| crystal | space group | method | remark | net magnetic moment μ [Bohr magnetons per atom] |
|---|---|---|---|---|
| Ni4 O3 | P2/m | r2SCAN | - | 0.00 |
| O12 Sm6 W1 | R$\bar{3}$ | r2SCAN | 4f moments left out | 0.00 |
| Mg3Ni(O2)4 | R-3 | r2SCAN+U | - | 0.00 |
| ReSi | P213 | PBEsol | - | 0.00 |
| Ba4 H1 Nb9 O16 | P4/nmm | r2SCAN | - | 0.00 |
| Ni18 Ta8 Zr1 | I4/mmm | r2SCAN | - | 0.00 |
| In1 Na5 O4 | Pmmn | r2SCANh | - | 0.00 |
| B3 Hf2 Hg2 | P$\bar{3}$m1 | r2SCAN | - | 0.00 |
| CdSb2O6 | P42/mnm | r2SCAN | - | 0.00 |
| B3 N1 Pb1 Sc1 Y1 Zr1 | P$\bar{6}$m2 | r2SCAN | - | 0.00 |
| B31 Ga1 N32 | P$\bar{4}$3m | r2SCAN | - | 0.00 |
| CdSiTe3 | P42/mnm | r2SCAN+rVV10 | - | 0.00 |